Crystal  Space group  System  Functional  Remark  Highest optical phonon frequency at Γ [cm^-1]
NiAs-type NbS  -  -1.5% equibiaxial strain in (10-10)  MACE-MPA-0 (machine-learned potential)  without LO-TO splitting  396
GaVO4  I-4  -  DFT-HSE06  without LO-TO splitting  1040
BaLu2S4  Fd-3m  -  MACE-MPA-0 (machine-learned potential)  without LO-TO splitting  320
Bi2S2Te  I4/mmm  -  SG4  without LO-TO splitting  291
Sc2NiSb  Amm2  -  DFT-r2SCAN  without LO-TO splitting  243
Y2Cl2I3Br  P1  -  HSE06+D3(BJ)  without LO-TO splitting  261
TlCdInCl6  P312  -  PET-MAD-S 1.6 (machine-learned potential)  without LO-TO splitting  272
Ca4TeSI2  P2/m  -  DFT-PBEsol  without LO-TO splitting  263
LuIr4Au  F-43m  keeping the LuNi4Au lattice  MACE-MPA-0 (machine-learned potential)  without LO-TO splitting  385
ordered TiIn0.5Ga0.5  P4/mmm  -  DFT-PBEsol  without LO-TO splitting  265
Al2PbBr6  R3  on the lattice of Ga2PbBr6  r2SCAN+D3(BJ)  without LO-TO splitting  482
Ca3AlO  Pm-3m  -1% uniaxial deformation along [110]  MACE-MPA-0 (machine-learned potential)  without LO-TO splitting  266
Y2Sc2Si2N  I4/mmm  -  PET-OMat-S (machine-learned potential)  without LO-TO splitting  524
SiBiS3  P-31m  -  HSE06+D3  without LO-TO splitting  599
Na2AcLuS4  P2/m  keeping the Na2AcLuSe4 lattice  MACE-MPA-0+D3(BJ) (machine-learned potential)  without LO-TO splitting  255
NaLi5H4At2  C222  -  DFT-r2SCAN  without LO-TO splitting  878